{"formula": "Si(100)-(2×1), with one H on each dimer atom", "case": "band of the Si-N stretch of N bonded to two C and Si (mixed with the N-C stretch of CH3 bonded to N; N-C stretch of CH2 bonded to C and N; one mode per cell) at the reacting site after the step Si-H* + Hf(NEtMe)4 → Si-NEtMe* + HfH(NEtMe)3, 1.2 nm² cell", "xc": "GGA-PBEsol", "remark": "not checked against measurements; the product may have lower forms; rough, from few k-points", "in-plane infrared intensity Ix + Iy per cell [km/mol]": 12}
{"formula": "aminated monoclinic HfO2(001) covered with bridging NH2 (3.8 per nm²) and bridging OH (3.8 per nm²)", "case": "band of the bend of OH bonded to three Hf (mixed with the twist of NH2 bonded to two Hf; the lower in wavenumber of 2 such; one mode per cell) at the reacting site after the step N-H* + HfCl4 → N-HfCl3* + HCl, 1.1 nm² cell", "xc": "r2SCAN+rVV10", "remark": "not checked against measurements; the product may have lower forms", "IR intensity per cell with the field normal to the surface [km/mol]": 8.3}